Compound	Symmetry	System	Method	Density of states within about 0.4 eV of the Fermi level [states/eV per atom]
HfNi4Al3	R-3m	Pb substituting for Al (8-fold site), 1 in 12	r2SCAN	0.493